Calculated properties

ScTi2Ga4 (101) surface (I4/mmm), 4.2 Å film
functional: r²SCAN
work function Φ: 4.40 eV

TaNbCN (11-20) surface (P3m1), 6.0 Å film
functional: rev-vdW-DF2
work function Φ: 4.52 eV

PdAuIn2 (110) surface (Fm-3m), 11.7 Å film
functional: PBEsol
work function Φ: 4.50 eV

Mo, (001) slab, about 8 Å thick
functional: PBEsol
work function Φ: 4.31 eV